Compound & Symmetry & System & Method & Remark & Formation energy [eV] \\
\hline
La4As3Se & P2/c & neutral La vacancy (next to 4 As and 2 Se), 32-atom cell, from the pure elements & r²SCAN & - & 4.6 \\
Ga5AlP2As4 & Pmm2, No. 25 & neutral As antisite on the Ga site (AsGa) (site 4 of 5), 24-atom cell, from the pure elements & HSE06 & doubtful: it includes the strain energy of another functional's geometry & 2.7 \\
Pb7Se4Te3 & Immm & neutral Se vacancy (site 1 of 2), 28-atom cell, from the pure elements & PBEsol & - & 2.3 \\
Sr2ZrAlO6 & Fm-3m, No. 225 & neutral Zr vacancy (VZr), 40-atom cell, from the pure elements & r2SCAN+SOC & - & 18.1 \\